Simulation summary

At the LAK on r2SCAN geometries level, an In atom (with a share of the trapped electrons; neighbours O at 2.14, 2.21 and 2.22 Å; nearest metal In at 2.86 Å; 5.94 Å from the defect) at interstitial H (charge -1; as a hydroxyl; nearest metals Ga at 2.4 Å, Ga at 2.5 Å, Ga at 2.6 Å, Ga at 3.0 Å and In at 3.1 Å) in amorphous In-Ga-Zn oxide (In:Ga:Zn = 1:4:1) (remark: such values missed their lab check, which had only other elements; a learned potential made the glass; metals trap two of the electrons, and in HSE06 such forms are almost never as stable as charge +1) shows a ¹¹⁵In NQCC (C_Q) of -284 MHz and an electric field gradient asymmetry parameter of 0.39.
At the HSE06 on r2SCAN geometries level, an In atom (bonded to 5 O; to 6 O without the defect; 2.56 Å from the defect) at an O vacancy (charge 0; the missing O was bonded to 4 In; nearest metals In at 2.0 Å, In at 2.0 Å, In at 2.5 Å, In at 2.6 Å and In at 3.3 Å) in amorphous In-Zn mixed oxide with a molar In-to-Zn ratio of 2:1 (remark: such values missed their lab check, which had only other elements; a learned potential made the glass; it may ionize in a larger cell; includes a lasting rearrangement of the glass) shows a ¹¹⁵In NQCC (C_Q) of -163 MHz.
According to HSE06, antisite nitrogen on the boron sublattice in c-boron nitride (charge +1, spin 1/2, about C3v symmetry, nucleus: B with 4 N at 1.54 to 1.63 Å, 3.12 Å from the atom with the most spin, mean of 6 alike) has a ¹¹B quadrupolar coupling constant CQ of 0.98 MHz, an asymmetry parameter η of 0.14, a site spin magnetisation (Voronoi-cell integration) of 0.002 electrons and a p-orbital spin population in the atom's PAW sphere of 0.001 electrons.
At the r2SCAN+rVV10 level, a gain peak (mostly the twist of CH2 bonded to two C; the lower in wavenumber of 2 such) in the infrared difference spectrum (after less before, reacting groups only, field normal to the surface, 20 cm-1 line width) of the step O-H* + Ir(EtCp)(cod) → O-Ir(cod)* + EtCpH (cod = 1,5-cyclooctadiene) on α-cristobalite SiO2(101) surface with 4.9 single silanol groups per nm² (1.6 nm² cell) (remark: not checked against measurements; the product may have lower forms) shows a gain in integrated IR intensity per cell, taken as that of one line of matching height of 6.7 km/mol.
At the RPBE on rescaled r2SCAN geometries level, an unsupported (111) film with a thickness of 1.09 nm, made of cubic Al2Sc (Fd-3m) (9 atomic layers, both faces Al-terminated and cut 1.64 Å above the next Sc layer) shows a Fermi-level DOS per atom of 0.598 states/(eV atom).
According to HSE06, a substitutional beryllium dopant next to a substitutional beryllium dopant in diamond (carbon) (charge 0, spin 1, about C3v symmetry, nucleus: C with 4 C at 1.54 Å, 2.45 Å from the atom with the most spin, mean of 6 alike) has an A(¹³C) principal value (smallest in magnitude) of 4.70 MHz, an intermediate-magnitude principal value of the ¹³C hyperfine tensor of 4.86 MHz, a ¹³C hyperfine tensor eigenvalue with the largest absolute value of 11.0 MHz and a core-polarization contribution to the ¹³C isotropic hyperfine coupling constant of -2.10 MHz.
At the HSE06 on r2SCAN+rVV10 geometries level, perovskite SrZrO3 with 2 In for Zr and 1 O vacancy in 8 formula units (lowest arrangement found, stress-free, space group Pm) (remark: not checked against measurements) shows a calculated electronic band gap of 3.81 eV.
According to r2SCAN, a hydrogen interstitial next to a niobium-on-tungsten substitution in tungstenite (tungsten(IV) sulfide) (P63/mmc) (2H polytype, at the measured lattice, charge 0, C2v symmetry, local vibrational mode: the 3rd highest of 5) has a fraction of the mode's kinetic energy localized on the defect's H atom of 0.96 and an angle between the c axis and the displacement of the defect H atom of 0 degrees.
According to RPBE//rev-vdW-DF2, the reaction O2* → 2 O* on Ir(211) precovered with 1.6 (EtCp) per nm² (1.82 nm² cell) (remark: no saddle was found on the path; the clean surface's cell may differ in width) has a difference in the proposed energy profile's maximum, precovered minus clean surface, with the gas phase as energy zero of -0.07 eV.
At the G0W0@ωB97X-D3(BJ)//ωB97X-D3(BJ) level, gaseous PhEt (name: ethylbenzene) shows an EB of occupied level 7 (numbered from the HOMO, degenerate levels grouped) of 13.6 eV, an EB of occupied level 8 (numbered from the HOMO, degenerate levels grouped) of 14.4 eV, an EB of occupied level 9 (numbered from the HOMO, degenerate levels grouped) of 14.8 eV, an EB of occupied level 10 (numbered from the HOMO, degenerate levels grouped) of 15.7 eV, an EB of occupied level 11 (numbered from the HOMO, degenerate levels grouped) of 17.0 eV and an EB of occupied level 12 (numbered from the HOMO, degenerate levels grouped) of 18.9 eV.
According to HSE06, oxygen on the arsenic site near the Al2O3/In0.5Ga0.5As(001) interface (As-terminated In0.5Ga0.5As) (4.4 Å into the In0.5Ga0.5As from interface 1, the upper As-terminated (001) face of In0.5Ga0.5As against Al2O3, at a site bonded to 2 Ga + 2 In, Fermi level at the VBM of In0.5Ga0.5As, against O2 molecules and grey As) (remark: one site in one model; includes a wider rearrangement of the stack; not checked against measurements) has a ΔEf, charge state -1 of 0.22 eV.
According to G₀W₀@r2SCAN + r2SCAN relaxation energies, Si on S's site in Zn4SeS3 (P-43m) (an ordered alloy) (remark: an unsure finite-size correction; the host's gap may be too narrow; not converged with the cell's size; not checked against measurements) has a (4+/2+) charge transition level above the VBM of 0.68 eV.